DFT results

formula, space group, functional, result
calcium manganese pyrophosphate (CaMnP2O7), P-1, r2SCAN+U, 11 component of the elastic stiffness tensor in Voigt notation 158 GPa; 12 component of the elastic stiffness tensor in Voigt notation 56.5 GPa; 13 component of the elastic stiffness tensor in Voigt notation 47.3 GPa; 22 component of the elastic stiffness tensor in Voigt notation 77.3 GPa; 23 component of the elastic stiffness tensor in Voigt notation 45.0 GPa; 33 component of the elastic stiffness tensor in Voigt notation 175 GPa
TlCuTc2O8 (thallium copper technetium oxide), C2/m, r2SCAN, 11 component of the elastic stiffness tensor in Voigt notation 36.1 GPa; 12 component of the elastic stiffness tensor in Voigt notation 17.8 GPa; 13 component of the elastic stiffness tensor in Voigt notation 8.8 GPa; 22 component of the elastic stiffness tensor in Voigt notation 66.5 GPa; 23 component of the elastic stiffness tensor in Voigt notation 26.4 GPa; 33 component of the elastic stiffness tensor in Voigt notation 35.8 GPa
Rb2P2S6, Immm, r2SCAN+rVV10, 44 component of the elastic stiffness tensor in Voigt notation 10.3 GPa; 55 component of the elastic stiffness tensor in Voigt notation 5.6 GPa; 66 component of the elastic stiffness tensor in Voigt notation 5.1 GPa
Sc6Ir2O (scandium iridium oxide), P2_1/c, r2SCAN, 46 component of the elastic stiffness tensor in Voigt notation 0.9 GPa
AgRh(SO4)2, C2/m, r2SCAN, 46 component of the elastic stiffness tensor in Voigt notation -5.3 GPa
SrMgCr(PO4)2, P-1, r2SCAN+U, 44 component of the elastic stiffness tensor in Voigt notation 62.6 GPa; 55 component of the elastic stiffness tensor in Voigt notation 41.2 GPa; 66 component of the elastic stiffness tensor in Voigt notation 52.7 GPa; 14 component of the elastic stiffness tensor in Voigt notation 14.7 GPa; 15 component of the elastic stiffness tensor in Voigt notation 26.8 GPa; 16 component of the elastic stiffness tensor in Voigt notation 7.6 GPa
BaSb2B4O12, C2/c, r2SCAN, 11 component of the elastic stiffness tensor in Voigt notation 194 GPa; 12 component of the elastic stiffness tensor in Voigt notation 65.2 GPa; 13 component of the elastic stiffness tensor in Voigt notation 58.7 GPa; 22 component of the elastic stiffness tensor in Voigt notation 196 GPa; 23 component of the elastic stiffness tensor in Voigt notation 55.5 GPa; 33 component of the elastic stiffness tensor in Voigt notation 95.7 GPa
C6H20CuNiO16, P-1, r2SCAN+U+rVV10, 11 component of the elastic stiffness tensor in Voigt notation 61.4 GPa; 12 component of the elastic stiffness tensor in Voigt notation 23.0 GPa; 13 component of the elastic stiffness tensor in Voigt notation 14.8 GPa; 22 component of the elastic stiffness tensor in Voigt notation 51.0 GPa; 23 component of the elastic stiffness tensor in Voigt notation 26.9 GPa; 33 component of the elastic stiffness tensor in Voigt notation 57.5 GPa
intermetallic Ba2AgAu, P2_1/m, r2SCAN, 11 component of the elastic stiffness tensor in Voigt notation 41.5 GPa; 12 component of the elastic stiffness tensor in Voigt notation 22.4 GPa; 13 component of the elastic stiffness tensor in Voigt notation 17.4 GPa; 22 component of the elastic stiffness tensor in Voigt notation 45.2 GPa; 23 component of the elastic stiffness tensor in Voigt notation 24.9 GPa; 33 component of the elastic stiffness tensor in Voigt notation 42.0 GPa
CaNiRhP2 (calcium nickel rhodium phosphide), I-4m2, r2SCAN, 11 component of the elastic stiffness tensor in Voigt notation 223 GPa; 12 component of the elastic stiffness tensor in Voigt notation 70.0 GPa; 13 component of the elastic stiffness tensor in Voigt notation 102 GPa; 33 component of the elastic stiffness tensor in Voigt notation 216 GPa; 44 component of the elastic stiffness tensor in Voigt notation 82.5 GPa; 66 component of the elastic stiffness tensor in Voigt notation 42.4 GPa
SbSe2, C2/m, r2SCAN+rVV10, 11 component of the elastic stiffness tensor in Voigt notation 42.8 GPa; 12 component of the elastic stiffness tensor in Voigt notation 7.7 GPa; 13 component of the elastic stiffness tensor in Voigt notation 15.1 GPa; 22 component of the elastic stiffness tensor in Voigt notation 72.7 GPa; 23 component of the elastic stiffness tensor in Voigt notation 21.9 GPa; 33 component of the elastic stiffness tensor in Voigt notation 61.4 GPa
magnesium niobate (MgNb2O6), C2/m, r2SCAN, 44 component of the elastic stiffness tensor in Voigt notation 31.6 GPa; 55 component of the elastic stiffness tensor in Voigt notation 78.4 GPa; 66 component of the elastic stiffness tensor in Voigt notation 38.3 GPa; 15 component of the elastic stiffness tensor in Voigt notation 20.0 GPa; 25 component of the elastic stiffness tensor in Voigt notation -10.4 GPa; 35 component of the elastic stiffness tensor in Voigt notation -6.3 GPa
Y13Mg2, P-1, r2SCAN, 44 component of the elastic stiffness tensor in Voigt notation 21.7 GPa; 55 component of the elastic stiffness tensor in Voigt notation 22.4 GPa; 66 component of the elastic stiffness tensor in Voigt notation 29.7 GPa; 14 component of the elastic stiffness tensor in Voigt notation 1.5 GPa; 15 component of the elastic stiffness tensor in Voigt notation -12.2 GPa; 16 component of the elastic stiffness tensor in Voigt notation 3.7 GPa
Nb5S4 (niobium sulfide), I4/m, r2SCAN, 11 component of the elastic stiffness tensor in Voigt notation 204 GPa; 12 component of the elastic stiffness tensor in Voigt notation 137 GPa; 13 component of the elastic stiffness tensor in Voigt notation 85.3 GPa; 33 component of the elastic stiffness tensor in Voigt notation 260 GPa; 44 component of the elastic stiffness tensor in Voigt notation 88.1 GPa; 66 component of the elastic stiffness tensor in Voigt notation 80.1 GPa
intermetallic Mg4NiPd, P4/mmm, r2SCAN, 11 component of the elastic stiffness tensor in Voigt notation 107 GPa; 12 component of the elastic stiffness tensor in Voigt notation 56.3 GPa; 13 component of the elastic stiffness tensor in Voigt notation 52.8 GPa; 33 component of the elastic stiffness tensor in Voigt notation 64.5 GPa; 44 component of the elastic stiffness tensor in Voigt notation 60.8 GPa; 66 component of the elastic stiffness tensor in Voigt notation 50.2 GPa
intermetallic La4PdAu3, Pmm2, r2SCAN, 44 component of the elastic stiffness tensor in Voigt notation 22.5 GPa; 55 component of the elastic stiffness tensor in Voigt notation 7.0 GPa; 66 component of the elastic stiffness tensor in Voigt notation 21.9 GPa